{"compound": "hexagonal GaN", "method": "r2SCAN's bands and phonons, by Fröhlich's formula", "Fröhlich coupling α of the more strongly coupled carrier, with r2SCAN's phonons": 1.1}